{"formula": "PdBaO2", "sg": "Cmcm", "xc": "DFT-HSE06", "calculated direct band gap [eV]": 3.75, "calculated electronic band gap Eg with SOC included [eV]": 3.40}
{"formula": "WTeO6", "sg": "R-3", "xc": "DFT-r2SCAN", "calculated direct band gap [eV]": 2.88}
{"formula": "LaMg3Sb3", "sg": "R-3", "xc": "DFT-HSE06", "calculated direct band gap [eV]": 1.76, "calculated electronic band gap Eg with SOC included [eV]": 0.97}
{"formula": "scheelite-type WBaO4", "xc": "DFT-HSE06", "calculated direct band gap [eV]": 6.38, "calculated electronic band gap Eg with SOC included [eV]": 6.27}
{"formula": "In4Se5S", "sg": "I-4m2", "xc": "DFT-HSE06", "calculated direct band gap [eV]": 0.78}
{"formula": "H2SiCO", "sg": "I212121", "xc": "DFT-HSE06", "calculated direct band gap [eV]": 6.88}
{"formula": "Sr3SiO5", "sg": "P63mc", "xc": "DFT-HSE06", "calculated direct band gap [eV]": 4.22}
{"formula": "Al3Ac3Lu2O12", "sg": "Ia-3d", "xc": "DFT-HSE06", "calculated direct band gap [eV]": 4.77}